{"compound": "wurtzite BeO", "method": "r²SCAN", "mean longitudinal polar phonon [meV]": 137}
{"compound": "SrCuF4", "space_group": "No. 140", "method": "r²SCAN", "rms displacement along one axis at 298 K (Sr) [Å]": 0.090, "rms displacement along one axis at 298 K (Cu) [Å]": 0.096, "rms displacement along one axis at 298 K (F) [Å]": 0.126}
{"compound": "BaGa2H2", "space_group": "No. 164", "system": "holes", "method": "r2SCAN+SOC", "remark": "The undoped crystal's own electrons and holes change the coefficient by 10 μV/K or more up to 10²⁰ per cm³ at 300 K, up to 10²⁰ at 600 K and up to 10²⁰ at 900 K, and the second set's often at heavier doping and lower temperature too. Those values, of which some even have their sign reversed, hang on the overlap, and on giving electrons and holes the same relaxation time. r2SCAN can close a real gap. HSE06 gives these bands no gap", "Seebeck coefficient at 900 K (doping 1e+18 per cm³) [μV/K]": -29, "Seebeck coefficient at 900 K (doping 1e+19 per cm³) [μV/K]": -28, "Seebeck coefficient at 900 K (doping 1e+20 per cm³) [μV/K]": -9, "Seebeck coefficient at 900 K (doping 1e+21 per cm³) [μV/K]": 54}
{"compound": "Hf2TlC", "space_group": "No. 194", "method": "r²SCAN", "plasma energy [eV]": 4.2, "root mean square Fermi speed [×10⁶ m/s]": 0.74, "coupling weighted logarithmic mean phonon energy [meV]": 18, "coupling weighted root mean square phonon energy [meV]": 32, "lambda times mean square phonon energy [meV²]": 170, "phonon energy below which half of lambda lies [meV]": 16}
{"compound": "HgZnSe2", "space_group": "No. 122", "method": "r2SCAN+rVV10", "isochoric specific heat at 298 K [J/(g K)]": 0.226}
{"compound": "CaSb2F12", "space_group": "No. 5", "method": "r2SCAN and r2SCAN+rVV10", "largest Pockels coefficient [pm/V]": 0.68, "largest n3r [pm/V]": 2.03, "largest n3r over the permittivity along the field [pm/V]": 0.48}
{"compound": "Mg4RuIrGe2", "space_group": "No. 187", "method": "PBEsol+SOC", "electron phonon coupling lambda": 0.55, "three lowest branches share of lambda [%]": 39, "superconducting temperature [K]": 1.5, "superconducting temperature anisotropic [K]": 2.1, "superconducting temperature by McMillan's formula [K]": 1.8, "superconducting temperature by Allen and Dynes formula [K]": 1.8}
{"compound": "Cs2NaTiF6", "space_group": "No. 12", "method": "r2SCAN+U and HSE06", "remark": "has imaginary modes", "electronic permittivity": 2.21, "refractive index": 1.49, "birefringence": 0.004, "reflectance below the gap": 0.038, "electronic polarisability [Å³ per formula unit]": 12.1, "highest polar longitudinal frequency [cm-1]": 559}